First-principles data

At the MACE-MPA-0 (machine-learned potential) level, Fe$_{2}$Co$_{2}$PtNi$_{3}$ (space group P4mm) (-1% uniaxial deformation along [001]) shows a total energy per atom referenced to zero strain of 0.486 meV per atom and a uniaxial stress (tension positive) of -1.284 GPa. At the PET-OMat-S (machine-learned potential) level, In$_{2}$GaAlN$_{4}$ (space group Cm) (+0.75% uniaxial deformation along [100]) shows a total energy per atom referenced to zero strain of 0.626 meV per atom and a uniaxial stress (tension positive) of 1.975 GPa. According to MACE-MPA-0 (machine-learned potential), BaSrNb$_{2}$O$_{6}$ (space group P4/mmm) (ε$_{biax}$ = -1.5% in the (001) plane) has a total energy per atom referenced to zero strain of 7.163 meV per atom and a mean biaxial stress (tension positive) of -5.730 GPa. According to MACE-MPA-0 (machine-learned potential), MgTi$_{4}$O$_{8}$ (space group R$\bar{3}$m) (ε$_{biax}$ = +1.5% in the (0001) plane) has a total energy per atom referenced to zero strain of 4.913 meV per atom and a mean biaxial stress (tension positive) of 4.434 GPa. According to PET-OMat-S (machine-learned potential), CuPt-ordered Ga2AsSb (space group R3m) (-1.5% biaxial strain in the (0001) plane) has a total energy per atom referenced to zero strain of 4.494 meV per atom and a mean biaxial stress (tension positive) of -1.811 GPa. According to PBE, MgCdZn3O5 (space group R3m) (+3% biaxial strain in the (10-10) plane) has a total energy per atom referenced to zero strain of 12.06 meV per atom and a mean biaxial stress (tension positive) of 4.974 GPa. According to PET-OMat-S (machine-learned potential), potassium hexabromoselenate(IV) (space group Fm$\bar{3}$m) (+1% uniaxial deformation along [110]) has a total energy per atom referenced to zero strain of 0.104 meV per atom and a uniaxial stress (tension positive) of 0.100 GPa. At the r2SCAN level, Ti$_{2}$CGe MAX phase (space group P6$_{3}$/mmc) (uniaxial [0001] strain of +3%, laterally clamped) shows a total energy per atom referenced to zero strain of 10.90 meV per atom and a uniaxial stress (tension positive) of 8.599 GPa.